VN (space group P6̄m2), beryllium diffusion via vacancies, substitutional on the N site, paired with a N vacancy, chemical potentials limited by the elemental phases or spontaneous vacancy formation, competing compounds neglected by RPBE on r2SCAN geometries (remark: the same calculation in r2SCAN missed its lab check; a structure wasn't relaxed in its final electronic state; diffusion in real samples may be far faster) → activation energy of diffusion with equilibrium vacancies (V-rich) 2.86 eV, activation energy of diffusion with equilibrium vacancies (N-rich) 4.80 eV
RuSi (space group Pm3̄m), vanadium diffusion via vacancies, substitutional on the Si site, paired with a Si vacancy, chemical potentials limited by the elemental phases or spontaneous vacancy formation, competing compounds neglected by RPBE on r2SCAN geometries (remark: the same calculation in r2SCAN missed its lab check; the lone guest isn't fully relaxed; a moment differs between the k-meshes; diffusion in real samples may be far faster) → activation energy of diffusion with equilibrium vacancies (Ru-rich) 3.42 eV, activation energy of diffusion with equilibrium vacancies (Si-rich) 3.89 eV
ScAl (space group Pm3̄m), magnesium diffusion via vacancies, substitutional on the Sc site, paired with a Sc vacancy, chemical potentials limited by the elemental phases or spontaneous vacancy formation, competing compounds neglected by optB86b-vdW on r2SCAN geometries (remark: the same calculation in r2SCAN missed its lab check; the whole cell distorts, so it may depend on the cell's size; an upper bound; diffusion in real samples may be far faster) → activation energy of diffusion with equilibrium vacancies (Sc-rich) 2.65 eV, activation energy of diffusion with equilibrium vacancies (Al-rich) 1.70 eV
NiSi₂ (space group Fm3̄m), rhodium diffusion via vacancies, substitutional on the Si site, paired with a Si vacancy, chemical potentials limited by the elemental phases or spontaneous vacancy formation, competing compounds neglected by PBEsol on r2SCAN geometries (remark: the same calculation in r2SCAN missed its lab check; a lower, disordered structure isn't counted; may not be converged with the cell's size; an upper bound; diffusion in real samples may be far faster) → activation energy of diffusion with equilibrium vacancies (Ni-rich) 1.93 eV, activation energy of diffusion with equilibrium vacancies (Si-rich) 2.61 eV
TaN (space group P-6m2), In migration by the vacancy mechanism, on N's site, paired with a vacancy of N, rich limits set by the pure elements or spontaneous vacancies, ignoring other compounds by PBEsol on r2SCAN geometries (remark: the same calculation in r2SCAN missed its lab check; may not be converged with the cell's size; a structure wasn't relaxed in its final electronic state; diffusion in real samples may be far faster) → activation energy of diffusion with equilibrium vacancies (Ta-rich) 5.34 eV, activation energy of diffusion with equilibrium vacancies (N-rich) 8.00 eV
TiB₂ (space group P6/mmm), bismuth diffusion via vacancies, substitutional on the Ti site, paired with a Ti vacancy, chemical potentials limited by the elemental phases or spontaneous vacancy formation, competing compounds neglected by r²SCAN (remark: this method missed its lab check; may not be converged with the cell's size; an upper bound; diffusion in real samples may be far faster) → activation energy of diffusion with equilibrium vacancies (Ti-rich) 9.93 eV, activation energy of diffusion with equilibrium vacancies (B-rich) 6.56 eV